DFT results

Task: estimate the r2SCAN result for Ca₂InSbN (P4/mmm, #123).
Answer: quadrupole coupling size (In) 307 MHz, highest NQR line (In) 51.2 MHz, field gradient Vzz (Sb) -16.2 ×10²¹ V/m², field gradient's asymmetry (Sb) 0.00, quadrupole coupling size (Sb) 213 MHz and highest NQR line (Sb) 63.9 MHz

Q: What does r2SCAN give for Sc₃Mg₃Pd₂ (P6̄2m, #189)?
A: The plasma frequency is 3.44 eV, the rms Fermi velocity is 3.77 ×10⁵ m/s, the resistivity times mean free path is 17.0 ×10⁻¹⁶ Ω m², the lowest plasma frequency is 3.40 eV, the highest plasma frequency is 3.53 eV and the resistivity times mean free path along best axis is 16.3 ×10⁻¹⁶ Ω m².

Q: What does r2SCAN give for CaHgSn (P6₃mc, #186)?
A: The interband ε2 (0.5 eV) is 3.3, the interband ε2 (0.75 eV) is 10, the interband ε2 (1 eV) is 19, the interband ε2 (1.25 eV) is 21, the interband ε2 (1.5 eV) is 22 and the interband ε2 (2 eV) is 41.

Q: What does r2SCAN give for Na₂Cl₃F₆ (C2/c, #15)?
A: The formation energy is -1.41 eV/atom.

Task: estimate the r2SCAN result for CaAg₂Au₄Al (R3̄m, #166).
Answer: interband ε2 (3 eV) 6.1 and interband ε2 (5 eV) 4.2

Q: What does r2SCAN give for Ba₃Fe₃N₅ (P1̄, #2)?
A: The states at the Fermi level is 0.19 per eV per atom.

Task: estimate the r2SCAN+rVV10 result for FrPtSb (P21/c).
Answer: mean Bader basin volume (Fr) 41.4 Å³, mean Bader basin volume (Pt) 29.9 Å³ and mean Bader basin volume (Sb) 33.4 Å³

Task: estimate the r2SCAN result for La₃Pt₈Ge₃ (C2/m, #12).
Answer: width of hyperbolic range 0.00 eV and mean interband ε2 from 800 to 2500 nm 38